Computed values

Compound, Symmetry, System, Functional, Remark, Isotropic ¹³⁹La hyperfine coupling a [MHz], Axial ¹³⁹La hyperfine coupling b (A∥ = a + 2b) [MHz]
m-zirconium oxide, -, "F-La pair (F_{O}–La_{Zr}), charge +1, spin 1/2, on the O site with 3 Zr at a mean 2.09 Å, about C1 symmetry, nucleus: La with 6 O at 2.29 to 2.44 Å and 1 F at 2.32 Å, part of the defect, 2.36 Å from the atom with the most spin", PBEsol on HSE06 geometries, "a lower, rearranged state exists; the isotropic part lacks core polarization", 85.1, 45.4
hexagonal lanthanum(III) oxide, #164, "substitutional vanadium impurity at the La site, charge +1, spin 1/2, about Cs symmetry, nucleus: La with 7 O at 2.36 to 2.64 Å, 4.0 Å from the atom with the most spin, mean of 2 alike", PBEsol on HSE06 geometries, hardly checked against measurements for such a metal; the isotropic part lacks core polarization, -1.18, -0.39